Computed values

low-density a-InGaZnO₄ (ρ = 5.24 g/cm³), O atom (bonded to 2 In and 1 Ga; 2.58 Å from the defect) at interstitial H (charge -1; as H on metal; nearest metals Ga at 1.6 Å, In at 2.0 Å, Ga at 2.9 Å, Ga at 3.1 Å and Ga at 3.1 Å) by r²SCAN (remark: such values missed their lab check; a learned potential made the glass; usually not the lowest form at this charge) → ¹⁷O quadrupolar coupling constant C_Q 5.41 MHz, EFG tensor asymmetry 0.55